crystal  functional  remark  hole barrier [eV]
AlPd/Al₂O₃ gate stack  r2SCAN with HSE06 band edges  a learned potential made the glass; doubtful  4.24